First-principles data

hydroxylated monoclinic ZrO2 (-111) facet with 4.5 μ-OH groups per nm², surface Zr atom (bonded to 6 O and H; 1.3 Å below the adsorbate-free surface's top heavy atom) beside intact adsorbed SiH2I2, surface concentration Γ = 0.75 nm⁻² by PBEsol ΔSCF on r2SCAN+rVV10 geometries (remark: its lab check passed, but had no case like this; its calibration, in a metal, may not carry over; at best metastable, as a reacted form is lower; a bond of the surface opens; less sure for a transition metal in a compound) → Zr 3d5/2 core-level binding energy (CLBE, from the surface's pre-adsorption vacuum level, aligned to one measured peak) 185.91 eV